| crystal | space group | case | method | remark | result |
|---|---|---|---|---|---|
| amorphous oxide of In and Zn in the atomic ratio 2:1 | - | O atom (bonded to 3 In and 1 Zn; 3.31 Å from the defect) at an O vacancy with one H 2.5 Å away (charge -1; as H on metal; the missing O was bonded to 4 In; the metals nearest to the vacant site are In at 1.6 Å, In at 1.9 Å, In at 2.4 Å, In at 2.6 Å and Zn at 3.6 Å) | r2SCAN meta-GGA | not checked against measurements; a learned potential made the glass; it may ionize in a larger cell; metals trap two of the electrons, and in HSE06 such forms are almost never as stable as charge +1; without the cell's charged background, about 0.2 eV higher per unit of positive charge; with the core hole its sign may differ | initial-state ΔBE(O 1s) vs. the O mean in the defect-free film -0.29 eV; defect-induced initial-state shift in the O 1s binding energy of the same atom -0.06 eV |
| InAlP₂ (P-4m2) with 1.56% O substitution for P (3.4×10²⁰ cm⁻³) | - | ordered alloy, periodic dopants in charge state q = 0, undoped lattice parameters from r2SCAN | r2SCAN meta-GGA | not checked against measurements | direction-averaged linear strain of the lattice at zero stress -0.175 %; c-axis lattice strain upon cell relaxation 0.247 %; stress-free strain perpendicular to c -0.385 %; solute lattice expansion coefficient (linear strain per solute number density) -5.13 Å3; computed energy gap change attributable purely to doping-induced lattice strain -0.031 eV |
| reaction Co(acac)2* → Co(acac)* + acac* on Co/Si-terminated CoSi2(110) | - | acac: acetylacetonate | r2SCAN+rVV10//rev-vdW-DF2 | this method puts whole depositions too far uphill; may be bound too weakly, as this method favours another spin | reaction energy relative to isolated adsorbed species, without coadsorbate interactions -1.48 eV |
| monoclinic CoGe | C2/m | - | r2SCAN meta-GGA | not checked against measurements | ballistic conductance per unit area across the (111) plane 0.799 ×10¹⁵ S/m²; orientation-averaged ballistic conductance per unit area 0.624 ×10¹⁵ S/m² |
| H in place of one Sc atom in the top plane of the Sc-terminated ScSi(010) surface | - | axes c < a < b, H sits at the side of the vacancy, whose formation is included | rev-vdW-DF2 | - | H height above the topmost atoms of the clean surface -0.47 Å; off-site relaxation distance of hydrogen 1.85 Å; nearest-neighbor H–Si distance 1.73 Å; nearest-neighbor H–Sc distance 2.01 Å; Bader effective charge of H -0.57 e; maximum atomic displacement d_max in the host 0.08 Å |
| amorphous oxide of In and Ga in the atomic ratio 1:1 | - | O atom (bonded to 2 In and 1 Ga; 2.75 Å from the defect) at an O vacancy holding one H (charge +1; as H on metal; the missing O was bonded to 2 In and 1 Ga; nearest metals Ga at 1.7 Å, In at 2.2 Å, In at 2.3 Å, In at 3.6 Å and In at 3.7 Å) | LAK on r2SCAN geometries | such values missed their lab check; a learned potential made the glass | oxygen-17 quadrupolar coupling C_Q 5.53 MHz |
| amorphous multicomponent oxide with In, Ga and Zn cations in a mole ratio of 1:4:1 | - | O atom (of a hydroxyl; neighbours Ga at 1.92 Å (which has 5 O), Zn at 2.17 Å (5 O), Zn at 2.31 Å (5 O); H at 0.984 Å; 0.98 Å from the defect) at interstitial H (charge -1; as a hydroxyl; nearest metals Ga at 2.5 Å, Zn at 2.5 Å, Ga at 2.5 Å, Ga at 2.5 Å and Ga at 2.7 Å) | HSE06 on r2SCAN geometries | such values missed their lab check; a learned potential made the glass; metals trap two of the electrons, and in HSE06 such forms are almost never as stable as charge +1; includes a lasting rearrangement of the glass | oxygen-17 quadrupolar coupling C_Q -3.84 MHz; quadrupolar asymmetry 0.77 |
| CuAl | C2/m, no. 12 | N at a vacancy of Cu near Cu on Al's site, in place of one Al atom on the 2d site, with β = 125° | DFT (PBEsol) | not checked against measurements; a lower pair with a displaced host atom isn't counted; probably only metastable against splitting into two defects | formation energy relative to the most stable N site in the extreme Cu-rich limit, where a native defect has zero formation energy 0.66 eV; formation energy relative to the most stable N site in the extreme Al-rich limit, where a native defect has zero formation energy 1.59 eV; formation energy relative to the most stable N site, at the midpoint of the chemical potential range 1.13 eV |
| Ta₂C | P-3m1, no. 164 | Mg_Ta, chemical potentials bounded by the elemental phases or spontaneous vacancy formation, competing compounds not considered | PBEsol on r2SCAN geometries | not checked against measurements | dissolution energy of Mg from bulk Mg (Ta-rich) 2.51 eV; dissolution energy of Mg from bulk Mg (C-rich) 1.51 eV |
| SiC | P6₃mc, no. 186 | C substituting for Si at the 90° Si-core basal Shockley partial, 4H polytype, Burgers vector 1/3⟨1-100⟩, line along ⟨11-20⟩, glide plane (0001), core structure: glide set, with the double-period reconstruction, one defect per 12.3 Å of line | dielectric-dependent r2SCAN hybrid on r2SCAN geometries | the same calculation in r2SCAN missed its lab check in Si | Eb to the dislocation (q = 0, Eb > 0 attractive) 1.48 eV |
| AlI₃* on Al/Ir-terminated IrAl(110) precovered with 2.9 CH₂CHCH₂/nm² | - | lateral cell area: 1.02 nm² | optB88-vdW//rev-vdW-DF2 | the same calculation in rev-vdW-DF2 missed its lab check on clean surfaces | chemisorption or physisorption energy (negative if bound) -2.56 eV |
| the gas-phase reaction Hf(NHtBu)(OMe)3 → Hf(OMe)3 + NHtBu | - | - | a collision-limit estimate on r2SCAN-D4//PBE0-D3(BJ) | not checked against measurements | upper limit of log10 k∞ (k∞ in s⁻¹) at 200 °C -21.9; upper limit of log10 k∞ (k∞ in s⁻¹) at 300 °C -14.4; upper limit of log10 k∞ (k∞ in s⁻¹) at 400 °C -9.2 |